Computed values

At the PBEsol level, Pr2Mn4Si3Ge in Amm2 shows a calculated density of 6.946 g cm⁻³, a mean nearest-neighbor separation of 2.480 angstrom, a lattice parameter a of 5.531 angstrom, a lattice constant b of 5.530 angstrom, a c-axis lattice parameter of 10.29 angstrom and an average bond length from Si to its 5 closest atoms of 2.376 angstrom.

According to r2SCAN, MgLaZn2Ge2 in P-3m1 has a calculated density of 6.118 g cm⁻³, a mean nearest-neighbor separation of 2.719 angstrom, a lattice parameter a of 4.409 angstrom, a c-axis lattice parameter of 7.082 angstrom and a mean bond length between the Zn site and its 7 nearest neighbours of 2.724 angstrom.

According to r2SCAN, CrTi$_4$ in I4/m, No. 87 has a calculated density of 5.056 g cm⁻³, a mean nearest-neighbor separation of 2.566 angstrom, a lattice parameter a of 7.188 angstrom, a c-axis lattice parameter of 3.095 angstrom and a mean bond length between the Cr site and its 8 nearest neighbours of 2.566 angstrom.

According to PBEsol, In$_2$Cu$_2$Au$_2$PtPd in C222, No. 21 has a calculated density of 13.90 g cm⁻³, a mean nearest-neighbor separation of 2.805 angstrom, a lattice parameter a of 5.625 angstrom, a lattice constant b of 7.934 angstrom, a c-axis lattice parameter of 5.631 angstrom and an average bond length from Pt to its 12 closest atoms of 2.811 angstrom.

According to r2SCAN, TiGeSi in Cmmm, No. 65 has a calculated density of 5.449 g cm⁻³, a mean nearest-neighbor separation of 2.683 angstrom, a lattice parameter a of 4.656 angstrom, a lattice constant b of 8.414 angstrom, a c-axis lattice parameter of 4.623 angstrom and a mean bond length between the Ti site and its 10 nearest neighbours of 2.731 angstrom.

According to r2SCAN, Ir$_3$V$_2$ in I4/mmm, No. 139 has a calculated density of 15.95 g cm⁻³, a mean nearest-neighbor separation of 2.543 angstrom, a lattice parameter a of 3.129 angstrom, a c-axis lattice parameter of 14.43 angstrom and a mean first-shell distance at the Ir site of 2.712 angstrom.

According to r2SCAN, Zn$_4$Be$_2$Se$_4$STe in P1, No. 1 has a calculated density of 4.931 g cm⁻³, a mean nearest-neighbor separation of 2.322 angstrom, a lattice parameter a of 6.452 angstrom, a lattice constant b of 6.736 angstrom, a c-axis lattice parameter of 6.741 angstrom and a mean bond length between the Be site and its 4 nearest neighbours of 2.298 angstrom.

According to PBEsol, BaEu4La in P4/mmm has a calculated density of 6.165 g cm⁻³, a mean nearest-neighbor separation of 3.720 angstrom, a lattice parameter a of 3.819 angstrom, a c-axis lattice parameter of 16.32 angstrom and a mean bond length between the La site and its 12 nearest neighbours of 3.731 angstrom.

According to HSE06, MgIn2S4 in P-42m has a calculated density of 3.559 g cm⁻³, a mean nearest-neighbor separation of 2.463 angstrom, a lattice parameter a of 5.579 angstrom, a c-axis lattice parameter of 5.730 angstrom and a mean bond length between the S site and its 3 nearest neighbours of 2.469 angstrom. As measured, MgIn2S4 (spinel, Fd-3m) has a density of 4.132 g/cm³ (X-ray density).

At the r2SCAN level, AgCoSc$_2$ in P4/mmm, No. 123 shows a calculated density of 5.992 g cm⁻³, a mean nearest-neighbor separation of 2.795 angstrom, a lattice parameter a of 3.222 angstrom, a c-axis lattice parameter of 6.854 angstrom and a mean bond length between the Co site and its 8 nearest neighbours of 2.735 angstrom.

According to r2SCAN, NiCoY$_2$Se$_6$ in R-3, No. 148 has a calculated density of 6.389 g cm⁻³, a mean nearest-neighbor separation of 2.521 angstrom, a lattice parameter a of 7.114 angstrom, a c-axis lattice parameter of 13.69 angstrom and an average bond length from Y to its 11 closest atoms of 3.117 angstrom.

At the r2SCAN level, SnRuCo$_2$ in Fm-3m, No. 225 shows a calculated density of 10.04 g cm⁻³, a mean nearest-neighbor separation of 2.627 angstrom, a lattice parameter a of 6.067 angstrom and a mean bond length between the Ru site and its 8 nearest neighbours of 2.627 angstrom.

At the r2SCAN+D3(BJ) level, TiPt2S3Se3 in Cm shows a calculated density of 6.939 g cm⁻³, a mean nearest-neighbor separation of 2.413 angstrom, a lattice parameter a of 18.02 angstrom, a lattice constant b of 3.572 angstrom, a c-axis lattice parameter of 5.736 angstrom and an angle β between the conventional lattice vectors a and c of 91.67 °.

At the r2SCAN level, PtCo$_3$Fe$_2$ in P4mm, No. 99 shows a calculated density of 11.05 g cm⁻³, a mean nearest-neighbor separation of 2.459 angstrom, a lattice parameter a of 2.808 angstrom, a c-axis lattice parameter of 9.213 angstrom and a mean bond length between the Pt site and its 12 nearest neighbours of 2.702 angstrom.

At the HSE06 level, Rb2KInI2Br2 in No. 10 shows a calculated density of 3.458 g cm⁻³, a mean nearest-neighbor separation of 3.507 angstrom, a lattice parameter a of 8.664 angstrom, a lattice constant b of 5.000 angstrom, a c-axis lattice parameter of 8.684 angstrom and an angle β between the conventional lattice vectors a and c of 109.5 °.

According to r2SCAN, AlRu$_7$ in P-6m2, No. 187 has a calculated density of 11.26 g cm⁻³, a mean nearest-neighbor separation of 2.622 angstrom, a lattice parameter a of 2.724 angstrom, a c-axis lattice parameter of 16.86 angstrom and a mean bond length between the Al site and its 12 nearest neighbours of 2.667 angstrom.

At the r2SCAN level, AlIn$_3$P$_2$Sb$_2$ in Pmm2, No. 25 shows a calculated density of 4.896 g cm⁻³, a mean nearest-neighbor separation of 2.615 angstrom, a lattice parameter a of 4.314 angstrom, a lattice constant b of 4.349 angstrom, a c-axis lattice parameter of 12.24 angstrom and a mean bond length between the P site and its 4 nearest neighbours of 2.564 angstrom.

According to r2SCAN, Au2GeSe2Te in Imm2 has a calculated density of 7.702 g cm⁻³, a mean nearest-neighbor separation of 2.497 angstrom, a lattice parameter a of 4.347 angstrom, a lattice constant b of 12.33 angstrom, a c-axis lattice parameter of 6.049 angstrom and a mean bond length between the Au site and its 4 nearest neighbours of 2.639 angstrom.

According to r2SCAN, AlGaIn2As4 in P3m1 has a calculated density of 5.075 g cm⁻³, a mean nearest-neighbor separation of 2.519 angstrom, a lattice parameter a of 4.152 angstrom, a c-axis lattice parameter of 13.72 angstrom and a mean bond length between the As site and its 4 nearest neighbours of 2.554 angstrom.

At the PBEsol level, Sn4HgPbS2Te4 in Cm shows a calculated density of 6.928 g cm⁻³, a mean nearest-neighbor separation of 2.823 angstrom, a lattice parameter a of 22.41 angstrom, a lattice constant b of 4.351 angstrom, a c-axis lattice parameter of 7.506 angstrom and an angle β between the conventional lattice vectors a and c of 107.3 °.

According to r2SCAN, CuZrTi$_4$ in P4/mmm, No. 123 has a calculated density of 5.560 g cm⁻³, a mean nearest-neighbor separation of 2.777 angstrom, a lattice parameter a of 2.934 angstrom, a c-axis lattice parameter of 12.01 angstrom and a mean first-shell distance at the Ti site of 2.901 angstrom.

According to r2SCAN, HfBaN$_2$ in I-42d, No. 122 has a calculated density of 7.456 g cm⁻³, a mean nearest-neighbor separation of 2.231 angstrom, a lattice parameter a of 5.957 angstrom, a c-axis lattice parameter of 8.632 angstrom and an average bond length from Hf to its 4 closest atoms of 2.054 angstrom.

At the r2SCAN level, Cu4In3AuSn4 in I-42m shows a calculated density of 8.470 g cm⁻³, a mean nearest-neighbor separation of 2.703 angstrom, a lattice parameter a of 6.284 angstrom, a c-axis lattice parameter of 12.62 angstrom, an average bond length from In to its 4 closest atoms of 2.720 angstrom and an average bond length from Au to its 4 closest atoms of 2.742 angstrom.

At the r2SCAN level, ilmenite-type MnTiO$_3$ (remark: not the ground state) shows a calculated density of 4.651 g cm⁻³, a mean nearest-neighbor separation of 1.923 angstrom, a lattice parameter a of 5.132 angstrom, a c-axis lattice parameter of 14.16 angstrom and a mean bond length between the Mn site and its 6 nearest neighbours of 2.172 angstrom. Experimentally, it has a density of 4.54 g/cm³ (pyrophanite) and a = 5.137 Å (ilmenite, 298 K).

At the r2SCAN level, Hg$_4$MgSe$_5$ in I-4, No. 82 shows a calculated density of 7.031 g cm⁻³, a mean nearest-neighbor separation of 2.626 angstrom, a lattice parameter a of 9.699 angstrom, a c-axis lattice parameter of 6.134 angstrom and a mean bond length between the Mg site and its 4 nearest neighbours of 2.580 angstrom.

At the r2SCAN level, MgCrO4 in I41/amd shows a calculated density of 3.451 g cm⁻³, a mean nearest-neighbor separation of 1.724 angstrom, a lattice parameter a of 6.638 angstrom, a c-axis lattice parameter of 6.129 angstrom and a mean bond length between the Mg site and its 8 nearest neighbours of 2.258 angstrom.

According to r2SCAN, Mo$_6$SiAs in Pm-3, No. 200 has a calculated density of 9.527 g cm⁻³, a mean nearest-neighbor separation of 2.512 angstrom, a lattice parameter a of 4.909 angstrom and a mean bond length between the Mo site and its 14 nearest neighbours of 2.853 angstrom.

At the HSE06 level, CdSnAg$_2$Cl$_6$ in R3, No. 146 shows a calculated density of 4.180 g cm⁻³, a mean nearest-neighbor separation of 2.670 angstrom, a lattice parameter a of 6.966 angstrom, a c-axis lattice parameter of 18.71 angstrom and a mean bond length between the Sn site and its 6 nearest neighbours of 2.853 angstrom.

At the r2SCAN level, Na2InGaTe4 in I-4 shows a calculated density of 4.256 g cm⁻³, a mean nearest-neighbor separation of 2.769 angstrom, a lattice parameter a of 7.183 angstrom, a c-axis lattice parameter of 11.21 angstrom and a mean bond length between the Te site and its 4 nearest neighbours of 2.912 angstrom.

According to r2SCAN, LaTiPd2Zn in I-4m2 has a calculated density of 7.796 g cm⁻³, a mean nearest-neighbor separation of 2.719 angstrom, a lattice parameter a of 4.063 angstrom, a c-axis lattice parameter of 12.00 angstrom and a mean bond length between the Pd site and its 5 nearest neighbours of 2.631 angstrom.

At the r2SCAN level, GaW$_4$Ge in P4/mmm, No. 123 shows a calculated density of 15.79 g cm⁻³, a mean nearest-neighbor separation of 2.706 angstrom, a lattice parameter a of 3.264 angstrom, a c-axis lattice parameter of 8.668 angstrom and a mean bond length between the W site and its 14 nearest neighbours of 2.899 angstrom.

At the PBEsol level, Pt$_4$YMg in F-43m, No. 216 shows a calculated density of 14.05 g cm⁻³, a mean nearest-neighbor separation of 2.797 angstrom, a lattice parameter a of 7.504 angstrom and a mean bond length between the Pt site and its 6 nearest neighbours of 2.653 angstrom.